First-principles data

SrFeCO2 [P4/mmm], spins alternating (110) planes; PBE; volume: 12 Å³ per atom